- amorphous HfO2 with 6.7 F per nm², surface Hf atom (bonded to 3 O and 3 F, and to As of the adsorbate; 2.7 Å below the adsorbate-free surface's top heavy atom) beside intact adsorbed AsH3, coverage 0.84 per nm²: PBEsol ΔSCF on r2SCAN+rVV10 geometries (remark: its lab check passed, but had no case like this; one small patch, and a learned potential made the glass; the surface is metastable, as it has a lower form; its calibration, in a metal, may not carry over; a bond of the surface opens; less sure for a transition metal in a compound) core-level Hf 4f7/2 binding energy (from the vacuum level of the adsorbate-free surface, calibrated to one measured line) 22.13 eV